binary-encounter-Bethe (BEB) theory on G0W0 levels//ωB97X-D3(BJ) predicts that gaseous InMe (name: methylindium) (remark: not checked against measurements) has a total electron-impact ionization cross section at 50 eV of 8.21 Å², a total electron-impact ionization cross section at 70 eV of 8.44 Å², a total electron-impact ionization cross section at 100 eV of 8.09 Å², a total electron-impact ionization cross section at 200 eV of 6.44 Å², a total electron-impact ionization cross section at 500 eV of 3.88 Å² and a total electron-impact ionization cross section at 1000 eV of 2.39 Å².

binary-encounter-Bethe (BEB) theory on G0W0 levels//ωB97X-D3(BJ) predicts that gaseous Cu(acac)(NH3) (name: (acetylacetonato)(ammine)copper) (remark: not checked against measurements) has a total electron-impact ionization cross section at 50 eV of 22.4 Å², a total electron-impact ionization cross section at 70 eV of 24.2 Å², a total electron-impact ionization cross section at 100 eV of 24.4 Å², a total electron-impact ionization cross section at 200 eV of 20.6 Å², a total electron-impact ionization cross section at 500 eV of 13.1 Å² and a total electron-impact ionization cross section at 1000 eV of 8.21 Å².